formula  space group  theory  remark  energy of mixing from SnTe and GeTe in the Fm-3m structure [meV/atom]
Sn3GeTe4  Pm-3m  MACE-MPA-0 (machine-learned potential)  doubtful: the cell and its end members may not have kept one structure  17.89